SiIN(CH<sub>3</sub>)<sub>2</sub>/HfSi(210) adsorption system (Si-terminated surface, crystal axes chosen so that b < c < a); r2SCAN+rVV10//rev-vdW-DF2 (remark: the same calculation in rev-vdW-DF2 missed its lab check; some starts fell apart, so it may be short-lived); formation energy (against CH4(g), NH3(g), SiH4(g), HI(g) and H2(g)): -0.78 eV
SiH3SiH2 adsorbed on Si-terminated C54-TiSi2(111) precovered with 8.8 Si per nm², 1.36 nm² cell; RPBE//rev-vdW-DF2 (remark: the same calculation in rev-vdW-DF2 missed its lab check on clean surfaces); formation energy (against SiH4(g) and H2(g)): -0.08 eV; change in adsorption energy from the clean surface (positive if weaker): -0.21 eV
CCHCHCHCHCC adsorbed on Mo(110); rev-vdW-DF2 (remark: this method missed its lab check); formation energy (against CH4(g) and H2(g)): 5.32 eV
CHNH on Al/Co-terminated CoAl(110); rev-vdW-DF2 (remark: this method missed its lab check); formation energy (against CH4(g), NH3(g) and H2(g)): 0.63 eV